Calculated properties

CH3SiNO [Pnma], +1% biaxial strain in the (001) plane | rVV10 | energy relative to the unstrained cell 0.111 meV/atom | mean in-plane stress, positive in tension 0.173 GPa
hexagonal ZnTe [P6_3mc], +3% biaxial strain in the (11-20) plane, other dimensions held | Stillinger-Weber (force field) | energy relative to the unstrained cell 18.76 meV/atom | mean in-plane stress, positive in tension 3.467 GPa
TaHf7N4 [P3m1], +1.6% biaxial strain in the (0001) plane | PET-OMat-S (machine-learned potential) | energy relative to the unstrained cell 8.512 meV/atom | mean in-plane stress, positive in tension 5.431 GPa
CdHg2ZnTe4 [I-4], -1.6% biaxial strain in the (001) plane | r2SCAN | energy relative to the unstrained cell 2.588 meV/atom | mean in-plane stress, positive in tension -0.749 GPa
Li5NBr2 [Immm], -1.5% biaxial strain in the (001) plane | r2SCAN | energy relative to the unstrained cell 2.215 meV/atom | mean in-plane stress, positive in tension -1.240 GPa
Hf3ZrPd4Ge4 [Pm], -1% biaxial strain in the (001) plane | PBEsol | energy relative to the unstrained cell 3.142 meV/atom | mean in-plane stress, positive in tension -3.082 GPa
CN6O [Pnma], +0.75% biaxial strain in the (001) plane | rev-vdW-DF2 (remark: doubtful: the pseudopotential, basis or grid may have caused an error) | energy relative to the unstrained cell -0.110 meV/atom | mean in-plane stress, positive in tension 0.164 GPa
Pb4Cu4TeSSe4 [P-1], -2.4% biaxial strain in the (100) plane | r2SCAN | energy relative to the unstrained cell 4.171 meV/atom | mean in-plane stress, positive in tension -1.124 GPa
Sc2TaNbO8 [Pnc2], -1.2% biaxial strain in the (001) plane | MACE-MPA-0 (machine-learned potential) | energy relative to the unstrained cell 3.596 meV/atom | mean in-plane stress, positive in tension -4.075 GPa
NaCu2VS4 [P-42m], +2.4% uniaxial strain along [110] | SevenNet-l3i5 (machine-learned potential) | energy relative to the unstrained cell 1.587 meV/atom | uniaxial stress, positive in tension 0.864 GPa
C5H4N2Se2 [P2_1/m], +1% biaxial strain in the (010) plane | r²SCAN+D3(BJ) | energy relative to the unstrained cell 0.459 meV/atom | mean in-plane stress, positive in tension 0.583 GPa
Ta8Ru [I4/mmm], -3% biaxial strain in the (100) plane | PET-OMAD-S (machine-learned potential) | energy relative to the unstrained cell 25.73 meV/atom | mean in-plane stress, positive in tension -8.686 GPa
Mo4S3SeTe4 [P3m1], +3% biaxial strain in the (0001) plane, other dimensions held | rev-vdW-DF2 | energy relative to the unstrained cell 22.43 meV/atom | mean in-plane stress, positive in tension 5.311 GPa
4H-SiC [P63mc], +4.5% shear strain between [1-100] and [11-20] | EDIP (force field) | energy relative to the unstrained cell 9.961 meV/atom | shear stress 6.727 GPa
In8AlGaAs10 [Cm], +1% uniaxial strain along [010] | PBEsol | energy relative to the unstrained cell 0.632 meV/atom | uniaxial stress, positive in tension 0.770 GPa
BeHg4Te5 [I-4], +2.4% biaxial strain in the (001) plane | PBEsol | energy relative to the unstrained cell 4.906 meV/atom | mean in-plane stress, positive in tension 1.046 GPa
Mn3FeCo2Ni6 [Pmm2], +1% biaxial strain in the (001) plane | PET-OMat-S (machine-learned potential) | energy relative to the unstrained cell 2.342 meV/atom | mean in-plane stress, positive in tension 3.268 GPa
L12 FePt3, -1.6% biaxial strain in the (001) plane | SevenNet-0 (machine-learned potential) (remark: not the ground state) | energy relative to the unstrained cell 4.507 meV/atom | mean in-plane stress, positive in tension -3.256 GPa
BaMg2P2O8 [P-3], -3% biaxial strain in the (0001) plane, other dimensions held | SevenNet-0 (machine-learned potential) | energy relative to the unstrained cell 14.59 meV/atom | mean in-plane stress, positive in tension -5.294 GPa
KAgHgS2 [C2/m], -3% biaxial strain in the (010) plane | r2SCAN | energy relative to the unstrained cell 6.107 meV/atom | mean in-plane stress, positive in tension -1.241 GPa
Ba2MgUO6 [Fm-3m], +2% biaxial strain in the (111) plane | PET-OMat-S+D3(BJ) (machine-learned potential) | energy relative to the unstrained cell 7.830 meV/atom | mean in-plane stress, positive in tension 4.115 GPa
ordered Cd0.2Hg0.8Se [I-4], -4.5% biaxial strain in the (001) plane | N12 | energy relative to the unstrained cell 16.73 meV/atom | mean in-plane stress, positive in tension -2.031 GPa
Mo6Co7 [R-3m], +0.8% uniaxial strain along [0001] | EAM (force field) | energy relative to the unstrained cell 0.544 meV/atom | uniaxial stress, positive in tension 1.590 GPa
Sc4PSeS2 [P2/m], -2% biaxial strain in the (100) plane | PET-OMat-S (machine-learned potential) | energy relative to the unstrained cell 6.807 meV/atom | mean in-plane stress, positive in tension -2.897 GPa